Calculated properties

RhNi4 [#71] was studied in DFT-LDA, where its net moment equals 0.58 μB per atom. Within r²SCAN, NiCu(110) [#12] (4.7 Å thick layer) is found to have a net moment of 0.28 μB per atom. RuNi2Cu2(001) [#12] (12.2 Å thick layer) was studied in GGA-PBEsol, where its net moment equals 0.30 μB per atom. Mg12Co5Ni [#21] was studied in GGA-PBEsol, where its net moment equals 0.24 μB per atom. MnFePtGa [#216] was studied in GGA-PBE, where its net moment equals 1.04 μB per atom. Within DFT-LDA, the (010) surface of FeB4 [Pnnm] (5.3 Å film) is found to have a net moment of 0.03 μB per atom. Within GGA-PBEsol, RhCo(11-20) [#187] (5.2 Å thick layer) is found to have a net moment of 1.42 μB per atom. Within GGA-PBE, D019 MoCo3(10-10) (8.8 Å thick layer) is found to have a net moment of 0.41 μB per atom. Ag2Cr3S6Te [#189] was studied in WC, where its net moment equals 0.16 μB per atom. Fe4Co [#87] was studied in r²SCAN, where its net moment equals 2.49 μB per atom. Co3Au(111) [#221] (8.4 Å thick layer) was studied in GGA-PBE, where its net moment equals 1.35 μB per atom. A (001)-oriented slab of manganese ditelluride (thickness ≈ 8 Å, Cr substituted for the outermost Mn) was studied in GGA-PBE, where its net moment equals 0.80 μB per atom.